Calculations on the reaction Ru(Me-amd)2(CO)2* → Ru(CH3NC(CH3)NCH2)(Me-amd)(CO)2* + H* on Ru(0001) precovered with 13.2 Al per nm² (1.59 nm² cell, Me-amd: N,N'-dimethylacetamidinate) with harmonic transition-state theory on RPBE//rev-vdW-DF2 (remark: the barrier may be too high, as the path starts above the reactants' lowest state; the surface itself rearranges; the layer rearranges into a higher form than its reference, and a lower one may exist; the search may have missed a lower arrangement of the layer; may be too fast, as any rise to the separated fragments isn't counted) yield a log10 of the reactive sticking coefficient at 300 °C of -32.8. With harmonic transition-state theory on rev-vdW-DF2, we obtain for the reaction Mo(CH2CHCH2)Cp(CO)2* → Mo(CH2CCH2)Cp(CO)2* + H* on Mo(321) precovered with 1.8 CH2CHCH2 per nm² (supercell area of 1.67 nm²) (remark: this method missed its lab check on clean surfaces' barriers; the layer rearranges into a higher form than its reference, and a lower one may exist; the search may have missed a lower arrangement of the layer; may be too fast, as any rise to the separated fragments isn't counted) a log10 of the probability of reaction per impinging gas molecule at 300 °C, provided the layer does not block it of 0.0.